Simulation summary

SiC (space group F-43m), recoiling C atom, bonded to 4 Si, 184-atom cell at 0 K, kicked along [1 0.08 0.09], 55° from pointing at a bonded neighbour, on a line that passes 0.5 Å from the C atom 4.3 Å ahead, one trajectory after a recoil of 22.6 eV by r2SCAN molecular dynamics → excess potential energy over the defect-free crystal at t = 2.36 fs 2.26 eV, excess potential energy over the defect-free crystal at t = 3.55 fs 4.46 eV, excess potential energy over the defect-free crystal at t = 4.78 fs 6.70 eV, excess potential energy over the defect-free crystal at t = 7.47 fs 9.96 eV, excess potential energy over the defect-free crystal at t = 10.56 fs 10.74 eV, excess potential energy over the defect-free crystal at t = 16.66 fs 15.94 eV
amorphous SiO2 with 4.1 OH per nm², band of the twist of CH2 bonded to two C (one mode per cell) at the reacting site after the step O-H* + Si(nPr)Cl3 → O-Si(nPr)Cl2* + HCl, 1.5 nm² cell by r2SCAN+rVV10 (remark: one small patch, and a learned potential made the glass; the product may have lower forms) → fraction of the band's vibrational character from the assigned motion 70 %
amorphous In-Ga-Zn-O (In:Ga:Zn = 1:2:1), Zn atom (neighbours O at 1.84, 1.92 and 1.93 Å; nearest metal Ga at 3.06 Å; 2.03 Å from the defect) at an O vacancy (charge +1; the missing O was bonded to 1 In, 1 Ga and 1 Zn; nearest metals Ga at 1.9 Å, Zn at 2.0 Å, In at 2.9 Å, Ga at 3.1 Å and Ga at 3.2 Å) by r²SCAN (remark: not checked against measurements; a learned potential made the glass; the isotropic part lacks core polarization; this form is never the stable one in HSE06) → Fermi contact term a$_{iso}$ for ⁶⁷Zn 40.9 MHz, principal ⁶⁷Zn hyperfine coupling constant of smallest magnitude 33.7 MHz, intermediate-magnitude principal value of the ⁶⁷Zn hyperfine tensor 36.4 MHz, ⁶⁷Zn hyperfine coupling A$_{zz}$ (largest-magnitude principal value) 52.8 MHz
glassy InGaZnO$_4$, O atom (bonded to 1 In and 2 Ga at 1.85 to 2.10 Å) (the lower in coupling of 2 such), defect-free, quenched sample 2 by LAK on r2SCAN geometries (remark: such values missed their lab check; a learned potential made the glass) → oxygen-17 quadrupolar coupling C_Q 4.77 MHz
N on O's site in amorphous In-Ga-Zn oxide (In:Ga:Zn = 2:2:1), at an O site originally bonded to Ga at 1.83 Å, Ga at 1.87 Å, In at 2.19 Å, Fermi level at the conduction band minimum, against ½N2 and ½O2 by HSE06 (remark: a learned potential made the glass; not checked against measurements, and a related check on crystals missed; a single hole may be bound too weakly; one site in one model) → formation energy in charge state 0 5.06 eV
the gas-phase reaction GeH3(NH2) → GeH2 + NH3 by PBE0-D3(BJ) → magnitude of the imaginary vibrational frequency at the first-order saddle point 1557 cm^-1, R$_{TS}$(Ge-H) for bond breaking 1.618 angstrom, R$_{TS}$(Ge-N) for bond breaking 2.010 angstrom, d$_{TS}$(N-H), forming bond 1.467 angstrom
reaction RuCp(CO)2* → RuCp(CO)* + CO* on Ru(10-11) by harmonic transition-state theory on optB88-vdW//rev-vdW-DF2 (remark: the same calculation in rev-vdW-DF2 missed its lab check on barriers) → lg(k$_{fwd}$/s⁻¹) at 200 °C 11.8, lg(k$_{fwd}$/s⁻¹) at 300 °C 12.1, lg(k$_{fwd}$/s⁻¹) at 400 °C 12.3, log10 of the backward rate constant in site⁻¹ s⁻¹ at 300 °C and unit coverages 7.6
O-covered Mo(110) (0.50 ML, threefold sites, 2×1), C atom (bonded to O and Ru, and to 3 Mo of the surface) of intact adsorbed tricarbonyl(1,3-cyclohexadiene)ruthenium, coverage 0.89 per nm² by PBEsol ΔSCF on r2SCAN+rVV10 geometries (remark: not checked against measurements; at best metastable, as a reacted form is lower) → core-level C 1s binding-energy shift (relative to C bonded to O and Ru in gaseous Ru(chd)(CO)3, after adding the adsorbate-free surface's work function) -2.86 eV